{"formula": "Si3≡C• dangling bond near the SiO2/4H-SiC polar-face interfaces, model 3", "case": "0.8 Å into the 4H-SiC from interface 2, the C face, (000-1), of 4H-SiC against SiO2, total charge 0, reaction: C• + H2 → C-H + H", "xc": "LC-ωPBE", "remark": "one path at one site in one model; the same calculation in HSE06 missed its lab check", "TS energy referenced to the separated reactants, neutral dangling bond and gas-phase H2 [eV]": 0.53, "relative energy of the final state (zero: separated neutral dangling bond and H2 gas molecule) [eV]": 0.09, "energy of the separated products relative to the separated reactants [eV]": -0.06}